{"compound": "reaction Mo((CH3)3CN)2Cl2(g) + 2 SiH(CH3)3(g) → Mo(s) + 2 SiCl(CH3)3(g) + 2 CH3C(CH2)CH3(g) + 2 H2(g) + N2(g)", "method": "ωB97M(2) with measured sublimation enthalpies", "remark": "the same calculation in ωB97M-V missed its lab check", "reaction enthalpy at 298 K [eV]": -0.30}
{"compound": "RuO4/N2H4 process for Ru, RuO4(g) + 2 N2H4(g) → Ru(s) + 2 N2(g) + 4 H2O(g)", "method": "CCSD(T) with measured sublimation enthalpies", "reaction enthalpy at 298 K [eV]": -9.97}
{"compound": "reaction RhF6(g) + 3/2 N2H4(g) → Rh(s) + 3/2 N2(g) + 6 HF(g), per Rh atom deposited", "method": "ωB97M-V with measured sublimation enthalpies", "remark": "this method missed its lab check", "reaction enthalpy at 298 K [eV]": -11.68}